Calculated properties

Q: What does HSE06 give for a substitutional Pt impurity at the In site in InP (net charge -1 e) (remark: rough, as its electronic state depends on the k-points)?
A: The Pt–P distance to the 4 nearest P neighbors is 2.36 Å.